PBEsol run on pseudomorphic Re on Rh(110) (remark: the same calculation in r2SCAN+rVV10 missed its lab check on wetting) finished: wetting energy per atom for monolayer 1 (relative to unstrained bulk metal, negative if wetting is favorable) = 0.48 eV, incremental formation energy per atom of layer 2 vs. unstrained bulk metal = 0.06 eV, incremental formation energy per atom of layer 3 vs. unstrained bulk metal = -0.01 eV, energy per unit area to cover the bare substrate with one monolayer taken from the bulk metal = 0.75 J m-2, Eb per atom at 1 ML vs. free atoms (positive = bound) = 8.31 eV, energy per atom to bury the first monolayer beneath the top substrate layer = -0.86 eV